Computed values

Q: What does DFT (r2SCAN) give for monoclinic TiWZrN2 (Cc)?
A: The ⟨d_NN⟩ (Ti site, 4-fold coordination) is 2.116 Å.

Q: What does DFT (r2SCAN) give for monoclinic Cd2SeO (Cm)?
A: The Debye temperature derived from elastic moduli is 168.3 K.

Q: What does MACE-MPA-0 (machine-learned potential) give for tetragonal Pt4Ru2Sc5Zr (I4/mmm)?
A: The Voigt–Reuss–Hill shear modulus is 46.87 GPa, the polycrystalline Young's modulus (Hill) is 126.5 GPa, the highest zone-center phonon frequency of the computed cell is 290.4 cm-1, the mixing energy relative to Sc3RuPt2 and Zr3RuPt2 in the P4/mmm structure is 13.02 meV per atom, the Poisson's ratio ν_H in the Hill approximation is 0.350 and the longitudinal wave speed c_L in a polycrystal is 4.457 km/s.

Task: estimate the DFT (PBEsol) result for La2SeO5 (Aem2) (remark: doubtful: it includes the strain energy of another functional's geometry).
Answer: formation energy per atom -2.48 eV/atom